Calculated properties

r²SCAN gives Au3Ba3Ga2 (space group Cmcm) an electrons per atom (filled shells, Ga 4p) of 2.7 and a band centre from the Fermi level (filled shells, Ga 4p) of -2.38 eV.

r²SCAN predicts that AlPtRuSc (space group F-43m) has an electrons per atom (filled shells, Al 3p) of 2.2 and a band centre from the Fermi level (filled shells, Al 3p) of -3.92 eV.

r2SCAN+rVV10 gives Au2Rb2Se4Th (space group C2/m) an electrons per atom (filled shells, Rb 4p) of 6.0, a band centre from the valence band top (filled shells, Rb 4p) of -11.47 eV, an electrons per atom (filled shells, Au 5d) of 9.7, a band centre from the valence band top (filled shells, Au 5d) of -3.87 eV, an electrons per atom (filled shells, Th 6d) of 2.4 and an electrons per atom (filled shells, Th 5f) of 0.6.

r²SCAN gives CrPdAu6 (space group P4/mmm) an electrons per atom (filled shells, Cr 3d) of 4.9, a band centre from the Fermi level (filled shells, Cr 3d) of -1.57 eV, an electrons per atom (filled shells, Pd 4d) of 9.5, a band centre from the Fermi level (filled shells, Pd 4d) of -2.07 eV, an electrons per atom (filled shells, Au 5d) of 9.7 and a band centre from the Fermi level (filled shells, Au 5d) of -4.35 eV.

r²SCAN gives Ge4La3 (space group Immm) an electrons per atom (filled shells, Ge 4p) of 2.7 and a band centre from the Fermi level (filled shells, Ge 4p) of -2.86 eV.

r²SCAN predicts that Ge5Ir3La2 (space group Ibam) has an electrons per atom (filled shells, Ge 4s) of 1.4, a band centre from the Fermi level (filled shells, Ge 4s) of -9.09 eV, an electrons per atom (filled shells, Ge 4p) of 2.7 and a band centre from the Fermi level (filled shells, Ge 4p) of -3.76 eV.

r2SCAN+rVV10 predicts that La3Rb3S8U (space group R-3m) has an electrons per atom (filled shells, U 5f) of 2.8, a band centre from the valence band top (filled shells, U 5f) of -0.94 eV, an electrons per atom (filled shells, S 3p) of 4.8 and a band centre from the valence band top (filled shells, S 3p) of -2.67 eV.

r²SCAN predicts that F6InScZn (space group P312) has an electrons per atom (filled shells, Zn 3d) of 10, a band centre from the valence band top (filled shells, Zn 3d) of -4.66 eV, an electrons per atom (filled shells, Sc 3d) of 1.0, a band centre from the valence band top (filled shells, Sc 3d) of -4.84 eV, an electrons per atom (filled shells, In 5s) of 1.9 and a band centre from the valence band top (filled shells, In 5s) of -0.80 eV.

r²SCAN predicts that InS5Sr2Y (space group Cmc21) has an electrons per atom (filled shells, Y 4d) of 1.8, an electrons per atom (filled shells, In 5s) of 0.9, a band centre from the valence band top (filled shells, In 5s) of -6.19 eV, an electrons per atom (filled shells, In 5p) of 1.6, an electrons per atom (filled shells, S 3p) of 5.0 and a band centre from the valence band top (filled shells, S 3p) of -1.66 eV.

r²SCAN gives Au2BaSiSn (space group P4/nmm) an electrons per atom (filled shells, Ba 5p) of 6.0, a band centre from the Fermi level (filled shells, Ba 5p) of -13.41 eV, an electrons per atom (filled shells, Au 5d) of 9.6, a band centre from the Fermi level (filled shells, Au 5d) of -4.99 eV, an electrons per atom (filled shells, Sn 5s) of 1.6 and a band centre from the Fermi level (filled shells, Sn 5s) of -7.11 eV.

r²SCAN predicts that CrIr6W (space group P-6m2) has an electrons per atom (filled shells, W 5d) of 4.9, a band centre from the Fermi level (filled shells, W 5d) of -4.00 eV, an electrons per atom (filled shells, Cr 3d) of 5.0, a band centre from the Fermi level (filled shells, Cr 3d) of -2.49 eV, an electrons per atom (filled shells, Ir 5d) of 7.8 and a band centre from the Fermi level (filled shells, Ir 5d) of -3.99 eV.

r²SCAN predicts that CeGe3Nb (space group P63/mmc) has an electrons per atom (filled shells, Ce 5d) of 2.1, a band centre from the Fermi level (filled shells, Ce 5d) of -3.42 eV, an electrons per atom (filled shells, Ce 4f) of 1.2, a band centre from the Fermi level (filled shells, Ce 4f) of -0.51 eV, an electrons per atom (filled shells, Nb 4d) of 4.4 and a band centre from the Fermi level (filled shells, Nb 4d) of -2.56 eV.